First-principles data

r2SCAN-L predicts that a neutral Sc vacancy in MgSc2Br6 [C2/m] (27-atom cell) has a mean density of states in a window of roughly ±0.4 eV centred on E_F of 0.462 states/eV per atom. r2SCAN gives monoclinic Si4CSnGe2 [Cm] a mean density of states in a window of roughly ±0.4 eV centred on E_F of 0.124 states/eV per atom, a modulus of rigidity (Hill average) of 53.70 GPa, a VRH-averaged elastic modulus E of 133.8 GPa, a largest normal-mode wavenumber at the simulation cell's Brillouin-zone center of 615.7 cm⁻¹, a Voigt-Reuss-Hill Poisson ratio ν_VRH of 0.246 and a calculated Vickers hardness (empirical relation) of 8.109 GPa. PBEsol predicts that a neutral N interstitial in La3AgN [Cmcm] (30-atom cell) has a mean density of states in a window of roughly ±0.4 eV centred on E_F of 0.891 states/eV per atom. r2SCAN predicts that YPd3Au4 [C2/m] has a mean density of states in a window of roughly ±0.4 eV centred on E_F of 0.459 states/eV per atom. optB88-vdW gives B2 TiRu [Pm-3m] a mean density of states in a window of roughly ±0.4 eV centred on E_F of 0.327 states/eV per atom. r2SCAN predicts that a neutral Ge vacancy (site 1 of 2) in YIr4Ge6 [I-42m] (33-atom cell) has a mean density of states in a window of roughly ±0.4 eV centred on E_F of 0.186 states/eV per atom. MS0 predicts that tetragonal Ca2MgGa3Al4 [P-4m2] has a mean density of states in a window of roughly ±0.4 eV centred on E_F of 0.268 states/eV per atom. rVV10 predicts that the neutral V_Cu defect in tetragonal CaCu2Sb2O4Se2 [I4/mmm] (44-atom cell) (remark: doubtful: it relaxed to a cell whose proportions differ from the given one's by over 8%) has a mean density of states in a window of roughly ±0.4 eV centred on E_F of 0.470 states/eV per atom. r2SCAN gives monoclinic ordered Ga2.5Al0.5NAs2 [Cm] a mean density of states in a window of roughly ±0.4 eV centred on E_F of 0.023 states/eV per atom. TASK predicts that the Ag_Ru defect (site 5 of 5) in trigonal Ru5Co [P-3m1] (2.5% Ag) has a mean density of states in a window of roughly ±0.4 eV centred on E_F of 0.869 states/eV per atom, a spin polarization P close to the Fermi level of -8.33 %, a net spin magnetisation per cell of 13.75 Bohr magnetons and a largest local magnetic moment (spin contribution) of 1.854 Bohr magnetons. v2-sregTM gives the neutral V_Ta defect in hexagonal TaWCN [P-6m2] (32-atom cell) a mean density of states in a window of roughly ±0.4 eV centred on E_F of 0.227 states/eV per atom. rMS-RPBEl predicts that the O_C defect in orthorhombic Hf3CSb [Cmcm] (1 in 6) has a mean density of states in a window of roughly ±0.4 eV centred on E_F of 0.389 states/eV per atom.